[r2SCAN+rVV10] Sr2GeS4 (P21/m, No. 11): occupation n_4s per Ge atom = 1.2, Ge 4s-band center vs. VBM (occupied states) = -10.10 eV, occupation n_4p per Ge atom = 2.3, occupation n_3p per S atom = 5.0, S 3p-band center vs. VBM (occupied states) = -1.92 eV